Calculated properties

crystal & symmetry & system & method & result \\
\hline
ZnAlBO4 & No. 82 & under an applied pressure of 12 GPa & r²SCAN & lowest zone-center optical phonon frequency (negative if imaginary) 200.9 1/cm; mean clamped-ion dielectric constant 2.972; mean long-wavelength refractive index 1.724; double refraction (n_e − n_o) -0.003 \\
Pt2CuAl & No. 139 & - & r²SCAN & lowest zone-center optical phonon frequency (negative if imaginary) 95.45 1/cm \\